Calculated properties

| Formula | Space group | Case | Method | Remark | Isotropic hyperfine constant a of yttrium-89 [MHz] | ⁸⁹Y dipolar hyperfine coupling constant T (A∥ = A$_{iso}$ + 2T) [MHz] |
|---|---|---|---|---|---|---|
| cubic yttrium oxide | - | pair made of a hafnium-on-yttrium substitution and a hafnium-on-yttrium substitution, charge -1, spin 1/2, on the Y site with 6 O at a mean 2.28 Å and the Y site with 6 O at a mean 2.28 Å, about C1 symmetry, nucleus: Y with 6 O at 2.28 to 2.36 Å, 3.84 Å from the atom with the most spin | HSE06 | hardly checked against measurements for such a metal; the orbital term is left out, and may be large; the isotropic part lacks core polarization | -28.3 | -1.64 |
| HfZrO4 | Pc | Y on Hf's site, polar orthorhombic phase, Hf and Zr in alternate (001) planes, charge 0, spin 1/2, about C1 symmetry, nucleus: Y with 7 O at 2.15 to 2.43 Å, part of the defect, 4.66 Å from the atom with the most spin | PBEsol on HSE06 geometries | a lower, rearranged state exists; the defect's images may have set the spin's place; the isotropic part lacks core polarization | -1.49 | -1.54 |